HfThSi2O8 in I-4m2, substitutional phosphorus on the oxygen site (site 1 of 2), site fraction 1/24; HSEsol; calculated HOMO-LUMO energy gap ΔEHL: 1.854 eV; net spin magnetisation per cell: 1 μ_B; largest atomic spin magnetic moment: 0.280 μ_B
CaMgNi4O8 in I-4; DFT-r2SCAN; electron effective mass m*: 1.75 m_e
Bi2Sb2Se3Te3 in Cm, sheet, 1 layer; HSE06@PBE (remark: doubtful); ionization potential (IP): 5.9 eV
In2GaP2Sb in P3m1, (11-20) surface, 4.3 Å film; DFT-HSE06; electron affinity (EA): 3.4 eV
(111) Tl2SnCl6 surface in Fm-3m, 17.8 Å thick layer; HSE06@PBE; calculated minimum direct band gap: 3.836 eV
ordered W0.5Mo0.5S1.5Te0.5 in P3m1, neutral sulfur vacancy defect (site 1 of 3), 24-atom simulation cell; DFT-HSE06 (remark: doubtful); net spin magnetisation per cell: 0.500 μ_B; largest atomic spin magnetic moment: 0.200 μ_B
Cu2SnBi in P-6m2, substitutional indium on the tin site, site fraction 1/8; DFT-PBE; substitution energy E_sub: 0.1 eV
ThSiS in I4/mmm, substitutional chlorine on the sulfur site, site fraction 1/10; rev-vdW-DF2; near-Fermi-level density of states (DOS, window half-width ≈ 0.4 eV): 0.269 states/eV per atom
(001) FeB4 surface in Pnnm, 4.5 Å thick layer; DFT-PBE (remark: doubtful); work function φ: 5.4 eV
InGaAlP3 in Cm, (010) surface, 5.9 Å film; DFT-PBE; electron affinity (EA): 4.9 eV
LaScSi2O7 in C2, substitutional nitrogen on the oxygen site (site 3 of 4), 4.76% N doping; DFT-PBEsol; calculated width of the largest electronic gap close to EF: 2.867 eV; calculated HOMO-LUMO energy gap ΔEHL: 0.892 eV
(010) Cd3SSeTe surface in Cm, 4.4 Å thick layer; DFT-PBE; ionization potential (IP): 5.7 eV
BaSrZrSnO6 in I-4; DFT-PBEsol; ΔHf: -2.9 eV atom⁻¹
(001) HfO2 surface in Pbca, 10.1 Å thick layer; vdW-DF-cx; ionization potential (IP): 7.1 eV
ordered Hf0.5Zr0.5C in R-3m, substitutional phosphorus on the carbon site, site fraction 1/14; DFT-r2SCAN; substitution energy E_sub: 0.2 eV
Ge7C in P-43m, Si substituting for C, 1 in 4; SevenNet-l3i5 (machine-learned potential); substitution energy E_sub: -2.4 eV
In2Ga2AsSc3N8 in Pm; SCAN (remark: doubtful: it includes the strain energy of another functional's geometry); enthalpy of mixing ΔH_mix from the Pm end members In2Ga3Sc3N8 and In2As3Sc3N8: 47.84 meV/atom
Be2MnCo in Fm-3m, (110) surface, 5.6 Å film; DFT-PBEsol; total magnetic moment per atom: 0.9 Bohr magnetons per atom
ordered Mo0.5W0.5Se2, nanosheet; PET-MAD-S 1.6+D3(BJ) (machine-learned potential) (remark: doubtful: the cell and its end members may not have kept one structure); alloy formation energy referenced to the corresponding MoSe2 and WSe2 sheets: -0.119 meV/atom
ordered Al0.75In0.25P in P-43m; HSE06@PBE; calculated energy gap: 2.4 eV
(010) orthorhombic WP2 surface, 22.3 Å thick layer; DFT-r2SCAN; near-Fermi-level density of states (DOS, window half-width ≈ 0.2 eV): 0.248 states/eV per atom
NaO4I in C2/c, substitutional nitrogen on the oxygen site, site fraction 1/16; SevenNet-l3i5 (machine-learned potential); substitution energy E_sub: 4.0 eV
(11-20) ordered Mg0.5Zn0.5O surface in R-3m, 9.0 Å thick layer; DFT-PBE (remark: doubtful: it includes the strain energy of another functional's geometry); surface energy γ: 2.0 J m⁻²
CoTaNbO6 in Cm; MACE-MPA-0 (machine-learned potential); mean atomic volume: 13 Å³ per atom
In2PAs in R3m, neutral P vacancy, 28-atom cell, from the pure elements; SevenNet-0 (machine-learned potential); E_f: 1.6 eV
YCl3 in C2/m, nanosheet, 2 ML; DFT (LDA); calculated minimum direct band gap: 4.640 eV
xenotime YPO4 in I41/amd, substitutional germanium on the phosphorus site, site fraction 1/6; DFT-PBEsol (remark: doubtful: the moment doesn't fit the electron count, so bands are partly filled on this k-mesh); net spin magnetisation per cell: 0.778 μ_B; largest atomic spin magnetic moment: 0.053 μ_B
AlAg in P4/mmm; DFT-r2SCAN; near-Fermi-level density of states (DOS, window half-width ≈ 0.4 eV): 0.335 states/eV per atom; direction-averaged Drude plasma frequency: 8.213 eV; Drude ħω_p (ab-plane component): 8.222 eV; bare c-axis plasma frequency ωp,c: 8.196 eV; direction-averaged resistivity scaling figure of merit (ρ0λ): 8.699 10⁻¹⁶ Ω m²; bulk resistivity × MFP, basal plane: 8.502 10⁻¹⁶ Ω m²
Cd3ZnSe2Te2 in Cm; PET-OMat-S (machine-learned potential); B0: 41 GPa
In3Ga3P3SbAs2 in Cm; DFT-PBE (remark: doubtful: it includes the strain energy of another functional's geometry); enthalpy of mixing ΔH_mix from the P1 end members InGaPAs and InGaPSb: 17.54 meV/atom
ordered Ga0.5Al0.5P0.75As0.25 in R3m, neutral aluminum vacancy defect (next to 3 As and 1 P), 32-atom simulation cell; DFT-PBE (remark: doubtful); net spin magnetisation per cell: 0.260 μ_B; largest atomic spin magnetic moment: 0.062 μ_B
(110) ordered Hf0.5Zr0.5O2 surface in I41/a, 7.1 Å thick layer; HSE06@PBE; calculated minimum direct band gap: 5.641 eV